Calculated properties

Formula & Case & Functional & Remark & Result \\
\hline
polar o-ZrO2 with 3.12% of the cations replaced by Ba and 1.56% of the O sites left vacant as compensation & (001) film at +3% biaxial strain, one quasi-random Zr31BaO63 cell & r2SCAN+rVV10 & - & effective coordination of Ba atoms 7.0; mean bond length around Ba 2.630 angstrom; effective coordination of Zr atoms 6.2; mean bond length around Zr 2.150 angstrom; effective coordination of O atoms 3.1; mean bond length around O 2.152 angstrom \\
tetragonal (P42/nmc) phase of HfO2 doped with Ba on 3.12% of cation sites, with 1.56% of the O sites vacant for charge compensation & clamped to the polar phase's (111) plane at 0% biaxial strain, in its own lowest orientation, one quasi-random Hf31BaO63 cell & r2SCAN+rVV10 & the tetragonal cell is distorted, and is tetragonal only on average & effective coordination of Ba atoms 8.5; mean bond length around Ba 2.628 angstrom; effective coordination of Hf atoms 6.8; mean bond length around Hf 2.139 angstrom; effective coordination of O atoms 3.4; mean bond length around O 2.143 angstrom \\